First-principles data

hydrolytic cleavage of the silicon–oxygen bond of the SiO₂ model compound SiF₃-OSi(OSiH₃)₃ facilitated by aqueous H₃PO₄, associative attack at 1 molar etchant, with 3 more water molecules included explicitly by ωB97M-V/SMD//B3LYP-D4 (remark: this method missed its lab check; no saddle was found, so a constrained structure stands in for it) => G_rel of the 1st TS (forming Si–O bond, 25 °C, zero at separated reactants) 26.3 kJ mol⁻¹
Nb single atom on free-standing 1L 1T-PtSe₂ with one V_Pt by r2SCAN+rVV10 (remark: this method missed its lab check; may not be converged) => transition-state energy relative to the isolated atom, for passage through the sheet -4.11 eV, saddle-point energy for Nb permeation through the sheet, relative to bulk Nb 2.66 eV
amorphous In-Ga-O with In:Ga = 1:2, O atom (bonded to 2 In and 1 Ga; 3.66 Å from the defect) at an O vacancy with one H 3.6 Å away (charge -1; as H on metal; the missing O was bonded to 1 In and 2 Ga; the metals nearest to the vacant site are In at 1.5 Å, Ga at 1.7 Å, In at 2.5 Å, Ga at 3.0 Å and Ga at 3.3 Å) by LAK on r2SCAN geometries (remark: such values missed their lab check; a learned potential made the glass; metals trap two of the electrons, and in HSE06 such forms are almost never as stable as charge +1) => NQCC C_Q for ¹⁷O 4.77 MHz
F on O's site in amorphous InGaZnO4, at an O site originally bonded to In at 2.05 Å, In at 2.06 Å, In at 2.12 Å, Fermi level at the conduction band minimum, against ½F2 and ½O2 by HSE06 (relaxed in HSE06) (remark: a learned potential made the glass; not checked against measurements; one site in one model) => charged-state formation energy (q = +1) -0.88 eV
clean (101̄0) facet of GaN, ordered monolayer of the phosphonic acid C11H25O3P (R-PO(OH)2 → RPO3H* + H*, R = undecyl, H* on a surface anion), areal density 2.43 nm⁻², 2-molecule supercell by rev-vdW-DF2 (remark: this kind of calculation missed its lab check; such changes were mostly too negative; protons moved, so the layer isn't quite the equation's product) => vacuum level shift ΔE_vac on coating, excluding band bending 0.52 eV
α-Al₂O₃ (R3̄c), calcium atom occupying an aluminum lattice site adjacent to a zirconium atom occupying an aluminum lattice site, charge -1, spin 1/2, about C3 symmetry, nucleus: Zr with 6 O at 2.07 to 2.14 Å, part of the defect and with the most spin by r2SCAN on HSE06 geometries => net unpaired spin inside the atomic Voronoi polyhedron 0.654 electrons
SeWS/SWSe bilayer of Janus WSSe in the AbA BcB configuration, at 8 GPa vertical pressure, sites listed from the bottom up, capitals for anions by optB86b-vdW (remark: not checked against measurements) => ΔV (top vacuum − bottom vacuum) -160.6 mV, interlayer shear mode frequency in the rigid-layer approximation 30.8 1/cm, interlayer breathing frequency ω_LB in the rigid-layer model 55.1 1/cm, energy separation of the two uppermost valence bands at the K point 180 meV, atom-averaged electrostatic potential of the upper layer minus that of the lower layer -159.6 mV
gas-phase dissociative electron attachment e⁻ + NiCl2(tmeda) → NiCl(tmeda) + Cl⁻, tmeda: tetramethylethylenediamine by ωB97M-V//ωB97X-D3(BJ) (remark: not checked against measurements) => E_th (thermochemical, 0 K) 0.11 eV
amorphous In-Ga-Zn oxide (In:Ga:Zn = 1:3:2), Ga atom (bonded to 5 O; 3.41 Å from the defect) at an O vacancy holding one H (charge +1; as H on metal; the missing O was bonded to 1 Ga and 3 Zn; nearest metals Zn at 1.9 Å, Zn at 1.9 Å, Ga at 2.4 Å, Zn at 3.0 Å and Ga at 3.4 Å) by HSE06 on r2SCAN geometries (remark: such values missed their lab check; a learned potential made the glass) => C_Q (e²qQ/h) of ⁷¹Ga -9.1 MHz
amorphous In-Zn oxide (In:Zn = 2:1), O atom (neighbours In at 2.04 Å (which has 5 O), In at 2.09 Å (6 O), In at 2.12 Å (5 O)), defect-free, quenched sample 3, rearranged to a lower form, 1 eV broadening, energy scale calibrated to ZnO's measured peak by r2SCAN with a full core hole (remark: such values missed their lab check; a learned potential made the glass) => O K-edge XANES onset energy at σ = 0.25 Mb 531.24 eV, O K-edge XAS centroid (528–548 eV) 538.37 eV, X-ray absorption peak energy E_p (O K edge, 1st of 3 peaks) 533.8 eV, O K-edge photoabsorption peak location (no. 2 of 3) 539.2 eV, position of the 3rd of 3 oxygen K-edge X-ray absorption peaks 541.7 eV
rhombohedral LaAlO₃ (R3̄c), antimony atom occupying an aluminum lattice site, net spin moment: 1 μB for charge +1, 0 μB for charge 0 by r2SCAN (remark: one charge is never the lowest (negative U); such barriers missed their lab check, and real ones can be far lower) => classical electron trapping barrier from configuration-coordinate potential energy curves, defect charge +1 before capture 0.05 eV, hole capture barrier E_b (classical, CCD, initial charge state q = 0) 0.81 eV
C-type Y₂O₃, aluminum atom occupying an yttrium lattice site adjacent to a nitrogen atom occupying an oxygen lattice site, charge +3, C1 symmetry, local vibrational mode: the 5th highest of 6 by r2SCAN => KE(defect N)/KE(mode) 0.39, fractional contribution to the kinetic energy of the mode from one oxygen atom located 1.48 Å from the defect nitrogen 0.20, fractional contribution to the kinetic energy of the mode from one oxygen atom located 1.77 Å from the defect aluminum 0.13, KE(defect Al)/KE(mode) 0.09, fractional contribution to the kinetic energy of the mode from one oxygen atom located 1.78 Å from the defect aluminum 0.04, fractional contribution to the kinetic energy of the mode from one oxygen atom located 1.76 Å from the defect aluminum 0.04
SiO₂(101) (α-cristobalite, 4.9 single silanols/nm²), reaction Al-O-H* + ZrCl4 → Al-O-ZrCl3* + HCl (next cycle's ligand exchange; following O-H* + AlMe3 → O-AlMe2* + CH4 and then O-AlMe2* + H2O → O-AlMe(OH)* + CH4 and then O-AlMe(OH)* + H2O → O-Al(OH)2* + CH4; the grafted Al is bonded to one O and one OH of the surface), 1.63 nm² supercell by r2SCAN+rVV10 (remark: the starting surface has a lower form) => length of the newly formed Zr–O bond in the product 1.86 angstrom
m-HfO₂, sulfur atom occupying an oxygen lattice site adjacent to the hydrogen interstitial, charge 0, spin 1/2, on the O site with 3 Hf at a mean 2.08 Å, about C1 symmetry, nucleus: O with 4 Hf at 2.14 to 2.28 Å, 4.58 Å from the atom with the most spin by HSE06 (remark: this charge is never the stable one) => ¹⁷O principal hyperfine coupling constant (smallest in magnitude) -10.5 MHz, principal component of A(¹⁷O) with the second-largest magnitude -10.6 MHz, oxygen-17 hyperfine interaction tensor eigenvalue farthest from zero -17.2 MHz, core correction A_1c to the ¹⁷O Fermi-contact hyperfine coupling 1.52 MHz
one P atom filling a single Si vacancy 5.0 Å beneath the Si/Ti-terminated (210) facet of TiSi, lattice constants b < c < a by rev-vdW-DF2 => height h of P above the top atoms of the bare surface -4.98 angstrom, P offset from the lattice site 0.02 angstrom, r(P–nearest Si) 2.42 angstrom, r(P–nearest Ti) 2.52 angstrom, AIM atomic charge q_P -1.59 e, maximum displacement of the host atoms 0.05 angstrom
(111)-oriented Si slab with each top Si atom singly terminated by Cl, one impact of a neutral 25 eV Ar atom, 0° incidence (along the normal), aimed 0.1 Å from the top Si atom, passing an Cl 2.1 Å above the top at 0.10 Å and an Si at the top at 0.10 Å, slab temperature 0 K by r2SCAN molecular dynamics (remark: not checked against measurements; one trajectory, not a mean) => number of bonds of the slab remaining broken among retained atoms, after relaxation 5, newly formed bond count in the slab among the atoms that remain, after relaxation 6
bare Ge(100), with buckled dimers (p(2×2)), C atom (bonded to 3 H and N; one of 6 alike) of intact adsorbed SiH(NMe2)3, coverage 0.78 per nm² by r2SCAN+rVV10 => shortest C–H bond 1.09 angstrom, largest bonded C–H distance 1.10 angstrom, C–N bond length 1.45 angstrom, vertical distance above the highest heavy atom of the adsorbate-free surface 4.6 angstrom
WS₂, recoil event initiated on the sulfur sublattice, 2H polytype, bonded to 3 W, 150-atom cell at 0 K, r2SCAN+rVV10 lattice, recoil about 3° off [0001] and 47° from a bonded neighbour, impact parameter 0.2 Å to the S atom 3.1 Å ahead, single trajectory at 35.7 eV recoil energy by RPBE on r2SCAN geometries (remark: not checked against measurements; may be off, as a trajectory didn't conserve energy well) => trajectory's peak potential energy above that of the defect-free crystal 29.01 eV
Mo₂C (Pbcn), interstitial tantalum diffusion, b > c > a by r2SCAN => net atomic charge of Ta from Bader analysis, lowest-energy state 1.41 e, local magnetic moment on Ta in the most stable configuration 0 μB, ΔV_rel (ground state) 18.4 Å³, shortest Ta-C distance in the lowest-energy state 2.12 angstrom
wurtzite AlN with Mg on 8.33% of the cation sites and Zr on 8.33% of the cation sites, (0001) film at -3% biaxial strain, one quasi-random Al40Mg4Zr4N48 cell, lowest unconstrained path found for polarization reversal in 48 formula units by PBEsol (remark: not checked against measurements) => ΔE_sw (switching barrier) 88.8 meV per formula unit
Si3≡C• dangling bond near the Al₂O₃/4H-SiC(0001) interface, 0.9 Å into the 4H-SiC from interface 2, the C face, (000-1), of 4H-SiC against Al2O3, total charge 0, reaction: C-H + H′2 → C-H′ + HH′ by HISS (remark: one path at one site in one model; more than one step, with one saddle converged; the same calculation in HSE06 missed its lab check) => activation barrier in the forward direction 1.72 eV, E_TS − E_FS 1.74 eV
HfCl₄ + GeH₄ → HfHCl₃ + GeH₃Cl (gas-phase ligand exchange) by ωB97X-D3(BJ) => activation entropy ΔS‡ at 298 K and 1 bar for the singlet pathway from isolated reactants -138.6 J/(mol K), change in zero-point energy on going from the free reactants to the singlet transition state 6.2 kJ mol⁻¹
a shorted capacitor of wurtzite Al0.67Sc0.33N (0001) between Mo(110) electrodes, 8 cation planes thick, ordered alloy with zigzag chains of the rarer cation, bcc Mo strained to fit the film, single domain, with 1/3 O added for each outermost cation at its top interface, polarized away from the top interface, at the interface that the polarization points toward by r2SCAN+rVV10 (remark: not checked against measurements; an interface reacted) => N_contacts/A for Sc(film)–Mo(electrode) 18.1 per nm², d_min(Sc_film–Mo_electrode) 2.79 angstrom, average length of interfacial contacts between Sc atoms of the film and Mo atoms of the electrode 3.50 angstrom
4H-SiC, titanium atom occupying a silicon lattice site adjacent to a silicon monovacancy, at the h site of Si and the k site of Si, spin moment 2 μB in charge state -2 and 1 μB in charge state -3 by r2SCAN (remark: such values missed their lab check) => photoluminescence linewidth at 0 K for recombination of a valence-band hole with the defect in charge state -3 0.34 eV